DFT results

r2SCAN meta-GGA gives Zr (P63/mmc) a density of 6.42 g/cm³, an energy above competing phases of 68 meV/atom, a cohesive energy of 5.62 eV/atom and a states at Fermi level of 1.46 per eV per atom. As measured, Zr (α, P63/mmc) has a density of 6.5 g/cm³ and a cohesive energy of 141.6 kcal/mol, or 6.14 eV per atom (standard sublimation enthalpy).
r2SCAN meta-GGA gives NThZr2 (Cmmm, #65) a density of 8.62 g/cm³, a cohesive energy of 6.48 eV/atom and a states at Fermi level of 0.572 per eV per atom.
r2SCAN meta-GGA gives Ir2NiSn3 (Cmmm, #65) a density of 11.67 g/cm³, an energy above competing phases of 49 meV/atom, a cohesive energy of 4.99 eV/atom and a states at Fermi level of 0.32 per eV per atom.
r2SCAN meta-GGA predicts that Au6CsY2 (P6/mmm, #191) has a density of 10.63 g/cm³, an energy above competing phases of 46 meV/atom, a cohesive energy of 3.95 eV/atom and a states at Fermi level of 0.41 per eV per atom.
r2SCAN+rVV10 gives arsenic triselenide (C2/m, #12) a density of 5.31 g/cm³, an energy above competing phases of 14 meV/atom and a cohesive energy of 2.97 eV/atom. When As2Se3 (amorphous) is measured, the density is 4.6 g/cm³. When As2Se3 (phase not stated) is measured, the cohesive energy is 2.93 eV per atom (heats of formation).
r2SCAN meta-GGA predicts that Sr2MnTaO6 (I4/m) has a density of 6.75 g/cm³, an energy above competing phases of -22 meV/atom and a cohesive energy of 6.23 eV/atom.
r2SCAN+rVV10 predicts that Ni7Ga16SeS32 (C2/m) has a density of 3.96 g/cm³, an energy above competing phases of 51 meV/atom and a cohesive energy of 3.97 eV/atom.
r2SCAN meta-GGA predicts that BPd12Tl4 (Cmmm, #65) has a density of 12.80 g/cm³, a cohesive energy of 4.03 eV/atom and a states at Fermi level of 0.375 per eV per atom.
r2SCAN meta-GGA predicts that ScPt9In4 (P63/mmc) has a density of 14.94 g/cm³, an energy above competing phases of 29 meV/atom, a cohesive energy of 5.33 eV/atom and a states at Fermi level of 0.41 per eV per atom.
r2SCAN+rVV10 gives STeW (Pnnm, #58) a density of 8.71 g/cm³, an energy above competing phases of 31 meV/atom and a cohesive energy of 5.12 eV/atom.
r2SCAN meta-GGA predicts that CsHf5N8Sc2 (R-3m, #166) has a density of 9.90 g/cm³, an energy above competing phases of 47 meV/atom, a cohesive energy of 6.76 eV/atom and a states at Fermi level of 0.19 per eV per atom.
r2SCAN meta-GGA gives BiGd17O27 (P3, #143) a density of 7.93 g/cm³, an energy above competing phases of 72 meV/atom and a cohesive energy of 6.79 eV/atom.
r2SCAN meta-GGA gives La6ThTi4TcSb6O36 (P321) a density of 5.83 g/cm³ and a cohesive energy of 5.94 eV/atom.
r2SCAN meta-GGA predicts that Cs4Se4Sn (Pnma, #62) has a density of 4.07 g/cm³, an energy above competing phases of -45 meV/atom and a cohesive energy of 3.04 eV/atom.
r2SCAN+rVV10 predicts that Hg2I8Mo3 (P-1, #2) has a density of 6.13 g/cm³ and a cohesive energy of 2.78 eV/atom.
r2SCAN meta-GGA predicts that Cu4As7TeO24 (C2) has a density of 5.78 g/cm³, an energy above competing phases of 19 meV/atom, a cohesive energy of 4.06 eV/atom and a states at Fermi level of 0.21 per eV per atom.
r2SCAN+U predicts that O6PtTi2 (Pnma, #62) has a density of 6.17 g/cm³.
r2SCAN meta-GGA gives Al3Co5Ti2 (R-3m, #166) a density of 6.46 g/cm³, an energy above competing phases of 13 meV/atom, a cohesive energy of 4.96 eV/atom and a states at Fermi level of 0.25 per eV per atom.
DFT (PBEsol) gives Hf10O21Sn (P-1, #2) a density of 9.81 g/cm³ and an energy above competing phases of 28 meV/atom.
r2SCAN meta-GGA predicts that ordered LiBaMgAlGe0.5Si0.5N4 (P-4, #81) has a density of 4.43 g/cm³, an energy above competing phases of 21 meV/atom and a cohesive energy of 4.67 eV/atom.
r2SCAN meta-GGA predicts that LiOs5Ta4 (C2/m, #12) has a density of 18.23 g/cm³, an energy above competing phases of 17 meV/atom, a cohesive energy of 7.78 eV/atom and a states at Fermi level of 0.16 per eV per atom.
r2SCAN+rVV10 predicts that Cr6ScTe8 (P-3m1, #164) has a density of 6.20 g/cm³, an energy above competing phases of 26 meV/atom, a cohesive energy of 3.68 eV/atom and a states at Fermi level of 0.21 per eV per atom.
r2SCAN meta-GGA predicts that N18Rb5Ti12 (P2/m, #10) has a density of 4.72 g/cm³, an energy above competing phases of 29 meV/atom, a cohesive energy of 5.55 eV/atom and a states at Fermi level of 0.25 per eV per atom.
r2SCAN meta-GGA predicts that Rh3BO6 (Pnma) has a density of 7.05 g/cm³, an energy above competing phases of 43 meV/atom and a cohesive energy of 5.24 eV/atom.